{"compound": "Zr3TiSe8", "space_group": "P-43m, No. 215", "method": "DFT (PBEsol)", "remark": "doubtful: the gap is so narrow that the bands may be inverted", "hole mass (harmonic mean over directions) [m_e]": 0.277}